First-principles data

- Ge2Sb2Se5 (space group P-3m1), sheet, 2 layers: r²SCAN valence band maximum below the vacuum level 5.01 eV
- ScPS4, point defect Pb_Sc in a sheet, substitution level 1/6: HSE valence band maximum below the vacuum level 6.86 eV